Calculated properties

According to GGA-PBE, MnSO4 (Cmcm, orthorhombic) (+0.75% (100) biaxial strain) has a computed band gap of 1.56 eV.